Simulation summary

Compound  Symmetry  Case  Method  Remark  Energy of substitution [eV]
stannite HgCu2GeS4  -  bismuth on the sulfur site, site fraction 1/16  DFT (r2SCAN)  -  2.04
Al5InSb6  P3m1, #156  lead on the indium site, site fraction 1/4  vdW-DF2  doubtful: it includes the strain energy of another functional's geometry  0.92
W3NbSe5Te3  P3m1, #156  bromine on the selenium site (site 3 of 5), site fraction 1/15  rVV10  -  1.13
Co7Si  Fm-3m  Sb substituting for Si, 1 in 4  hybrid DFT (HSE06)  doubtful: it includes the strain energy of another functional's geometry  1.02
Cu2RbI3  Pnma, #62  cesium on the rubidium site, site fraction 1/8  DFT (PBEsol)  -  -0.15
Al3Pt2  P-3m1, #164  lead on the aluminum site (11-fold site), site fraction 1/27  BEEF-vdW  -  2.53
AlCu4Ca2Ge3  C222, #21  iron on the copper site (site 2 of 3), site fraction 1/12  DFT (r2SCAN)  -  0.27
Zn2Pd9Hf  P4/mmm, #123  indium on the zinc site, site fraction 1/4  DFT (r2SCAN)  -  -0.64
D03 GaFe3  -  magnesium on the gallium site, site fraction 1/8  PET-OMat-S (machine-learned potential)  -  1.25
A15 IrCr3  -  zinc on the iridium site, site fraction 1/8  DFT (r2SCAN)  -  0.89
CoPt3  Pm-3m  Fe substituting for Co, 1 in 8  hybrid DFT (HSE06)  doubtful: it includes the strain energy of another functional's geometry  -0.30
Sc3N2  R-3m, #166  carbon on the nitrogen site, site fraction 1/14  PET-MAD-S 1.6 (machine-learned potential)  -  2.47
WNb2Hf2C5  R3m, #160  boron on the carbon site (next to 3 Hf and 3 W), site fraction 1/20  TM  doubtful: it includes the strain energy of another functional's geometry  0.15
Fe2Co3Ge  P-3m1  Ni substituting for Fe (site 2 of 3), 1 in 12  hybrid DFT (HSE06)  doubtful: it includes the strain energy of another functional's geometry  0.99
ZnNiCu2Te4  I-42m, #121  bismuth on the tellurium site, site fraction 1/16  r²SCAN+SOC  doubtful: it includes the strain energy of another functional's geometry  0.99
scheelite scandium vanadate  -  tellurium on the vanadium site, site fraction 1/4  SCAN+rVV10  doubtful: it includes the strain energy of another functional's geometry  6.31
Cu4Rh2La  I4/mmm, #139  zirconium on the lanthanum site, site fraction 1/4  vdW-DF-C09  doubtful: it includes the strain energy of another functional's geometry  0.57
ZnAu2Mg4  R-3m, #166  indium on the zinc site, site fraction 1/7  DFT (LDA)  doubtful: it includes the strain energy of another functional's geometry  0.09
stannite Cu2ZnGeS4  I-42m  Bi substituting for Ge, 1 in 4  hybrid DFT (HSE06)  doubtful: it includes the strain energy of another functional's geometry  1.97
In2GaSb3  P3m1  Hg substituting for Ga (site 1 of 2), 1 in 8  MS1  doubtful: it includes the strain energy of another functional's geometry  0.37
Ga5InSb6  P2, #3  titanium on the gallium site (site 2 of 3), site fraction 1/10  MACE-MPA-0 (machine-learned potential)  -  1.01
CrMo2WN4  P-6m2, #187  carbon on the nitrogen site (next to 3 Mo and 3 W), site fraction 1/16  hybrid DFT (HSE06)  doubtful: the cells may differ in a second way, such as a distortion that only some of them made, so their differences needn't come from the stated change  0.21
Al6Ge5  R-3c, #167  molybdenum on the aluminum site, site fraction 1/24  MACE-MPA-0 (machine-learned potential)  -  1.15
Ni3Mn2Si  P6_3/mmc, #194  tin on the silicon site, site fraction 1/6  MACE-MPA-0 (machine-learned potential)  -  2.02
Cu2Ag3  R-3m, #166  iron on the copper site (next to 3 Ag and 9 Cu), site fraction 1/16  MACE-MPA-0 (machine-learned potential)  -  0.82
Al3P2As  P21  C substituting for P (site 2 of 2), 1 in 16  SevenNet-0 (machine-learned potential)  -  2.26
ordered Mg0.75Hg0.25Se  P-43m, #215  arsenic on the selenium site, site fraction 1/16  r²SCAN+rVV10  doubtful: it includes the strain energy of another functional's geometry  2.83
Rb2Sb2SSe3  P1  Cl substituting for Se (site 2 of 3), 1 in 12  DFT (PBEsol)  -  -0.59
Ag3PdBa2Sb4  P-4m2, #115  cadmium on the silver site (4-fold site), site fraction 1/12  N12  doubtful: it includes the strain energy of another functional's geometry  -0.02
Pt3TaMg2  P4/mmm, #123  zinc on the magnesium site, site fraction 1/8  DFT (PBEsol)  -  0.38
Pd9Nb2Y  P4/mmm, #123  tungsten on the niobium site, site fraction 1/8  r²SCAN+SOC  doubtful: it includes the strain energy of another functional's geometry  2.11
CaPt3B  P4mm  O substituting for B, 1 in 8  hybrid DFT (HSE06)  doubtful  1.17